rev-vdW-DF2 run on Hf3ZrSn2S4Se8 (Cm) finished: atomic volume = 24.4 Å3/atom